Simulation summary

With LDA on r2SCAN+rVV10 geometries, we obtain for an unsupported (001) nanosheet comprising 6 cationic layers of orthorhombic Pca21-Hf0.5Zr0.5O2 (P ∥ c, Hf/Zr layer-ordered, 1×2 supercell, passivated by 2 OH⁻ on the +P face and 2 H⁺ on the −P face, 1 Zn_Hf + 1 V_O per 53 Å², dopants in the top cation layer of the −P face) (remark: the same calculation in r2SCAN+rVV10 missed its lab check; includes a lasting rearrangement of the host; the doped film is only metastable with the dopants in the middle; includes a rearrangement of a face with the dopants in the middle) a segregation energy relative to the film midplane, with E_seg < 0 meaning segregation is favourable of -1.607 eV per Zn.
With HSE06, we obtain for the point defect Pt_Sc in ScAl7N8 in Cm, no. 8 (alloy with an ordered atomic arrangement) a lowest stable charge state of -3 e.
With HSE06 + one-dimensional multiphonon theory, we obtain for vanadium at the Zr position in monoclinic ZrO2 in P2_1/c, no. 14 (μ_tot(q = -1) = 2 μB, μ_tot(q = -2) = 3 μB) (remark: such values missed their lab check badly, and real capture can be far faster) a direct multiphonon electron capture cross-section at 300 K, charge state -1 of 3.5e-18 cm², a direct multiphonon electron capture cross-section at 150 K, charge state -1 of 1e-18 cm², a direct multiphonon electron capture cross-section at 450 K, charge state -1 of 5.8e-18 cm², a Cn (300 K, direct multiphonon capture, defect charge q = -1 before capture) of 2.4e-11 cm³/s and an Ea of the electron capture cross section around 300 K, defect initially in charge state -1 of 0.04 eV.
Calculations on an O vacancy in the interfacial region between Al2O3 and the As-terminated GaAs(001) substrate (2.5 Å into the amorphous Al2O3 from interface 1, the upper As-terminated (001) face of GaAs against Al2O3, at a site bonded to 3 Al, Fermi level at the VBM of GaAs, against O2 molecules) with r²SCAN (remark: one site in one model; a lower structure may be missing; not checked against measurements) yield an E_f (q = +2) of 8.09 eV.
With RPBE ΔSCF on r2SCAN+rVV10 geometries, we obtain for a Cl atom (in AlCl2; bonded to Al, and to Ta of the surface) of the adsorbed product of the step AlCl3 → AlCl2* + Cl* on adsorbate-free Ta(110) (coverage 0.81 × 10¹⁴ cm⁻²) (remark: not checked against measurements; the product may have lower forms) a Cl 2p3/2 binding energy shift relative to Cl bonded to Al in gas-phase AlCl3 (work function of the adsorbate-free surface added) of -2.69 eV.
Calculations on thermal ALD of Ni on Ni(111) from Ni(tmeda)Cl2, then HCOOH (doses: 10 Pa for 2 s then 100 Pa for 10 s, with 5 s purges, tmeda: tetramethylethylenediamine) with a mean-field microkinetic model on rev-vdW-DF2 (worse than guessing on published processes) (remark: this model missed its lab check; may miss an oxide, with no Hubbard U; the model has no sink for the precursor's carbon, so any that stays limits growth; self-limited growth) yield a net Ni gain per ALD cycle at a substrate temperature of 300 °C of 0.97 atoms/nm² and a net Ni gain per ALD cycle at a substrate temperature of 400 °C of 1.3 atoms/nm².
Calculations on an O atom (bonded to 4 In; 3.92 Å from the defect) at an O vacancy holding two H (charge +2; as one H on metal and a hydroxyl; the missing O was bonded to 2 In and 1 Ga; nearest metals Ga at 1.7 Å, In at 2.3 Å, In at 2.9 Å, In at 3.3 Å and Zn at 3.4 Å) in amorphous In-Ga-Zn oxide (In:Ga:Zn = 3:1:1) with HSE06 on r2SCAN geometries (remark: such values missed their lab check; a learned potential made the glass; includes a lasting rearrangement of the glass) yield a NQCC C_Q for ¹⁷O of -1.99 MHz.
With r2SCAN+rVV10, we obtain for O-deficient, Zn-doped monoclinic Hf0.5Zr0.5O2 (P21/c), 3.12% of cation sites holding Zn and 1.56% of O sites empty for charge neutrality (εxx = εyy = +2% referred to the polar phase's (111) plane, this phase's own lowest-energy orientation, one SQS realization, Zr16Hf15ZnO63) an average Born effective charge of Zn of 2.46 e, an average Born effective charge of Hf of 5.18 e, an average Born effective charge of Zr of 5.25 e and an average Born effective charge of O of -2.61 e.